First-principles data

| compound | case | functional | remark | log10(k$_{rev}$/s⁻¹) at 300 °C, per site at unit coverages |
|---|---|---|---|---|
| reaction Co(CH2CHCH2)* → Co* + CH2CHCH2* on Co/Si-terminated CoSi(100) precovered with 8.5 SiCl per nm² | cell cross-section 1.17 nm^2 | harmonic transition-state theory on rev-vdW-DF2 | this method missed its lab check on clean surfaces' barriers; the layer rearranges into a higher form than its reference, and a lower one may exist; the program warned about an electronic state; an adsorbed state may be short-lived; the search may have missed a lower arrangement of the layer; a lower path may have been missed; no saddle, and the path may rise further | 6.1 |